Computed values

Calculations on LaAg2AlS4 (I222) with r2SCAN+rVV10 yield a shear modulus of 20 GPa and a modulus of elasticity of 55 GPa.

With r2SCAN, we obtain for Dy15AsO24 (R3) a shear modulus of 62 GPa and a modulus of elasticity of 161 GPa.